DFT results

## AsSc₃Te [P2₁/m]
r²SCAN results
formation energy per atom: -1.2 eV atom⁻¹

## CuSc₂Y [Cmcm]
GGA-PBEsol results
formation energy per atom: -0.1 eV atom⁻¹

## Ga₄InSb₅ [I4̄]
MACE-MPA-0 (machine-learned potential) results
formation energy per atom: -0.2 eV atom⁻¹

## Te₃V₂ [R3̄]
BEEF-vdW results
remark: not the ground state
formation energy per atom: -0.3 eV atom⁻¹

## AsTiV [P4/nmm]
GGA-PBEsol results
formation energy per atom: -0.8 eV atom⁻¹

## AsCoMg [Pnma]
GGA-PBEsol results
formation energy per atom: -0.4 eV atom⁻¹

## AlCoTi [Cmcm]
LDA results
remark: doubtful: it includes the strain energy of another functional's geometry
formation energy per atom: -0.5 eV atom⁻¹

## As₅GaIn₄ [I4̄m2]
HSE results
formation energy per atom: -0.4 eV atom⁻¹

## AgMo₅ [P2/m]
HSE results
remark: doubtful: it includes the strain energy of another functional's geometry
formation energy per atom: 0.3 eV atom⁻¹

## In2GaAl2P3Sb2 [C2]
HSE results
formation energy per atom: -0.3 eV atom⁻¹

## ILaPt [P3̄m1], free-standing 2D crystal, 1-layer slab
r²SCAN+D3(BJ) results
formation energy per atom: -1.5 eV atom⁻¹

## AsGa₂In₂N₃ [Cm]
GGA-PBEsol results
formation energy per atom: 0.0 eV atom⁻¹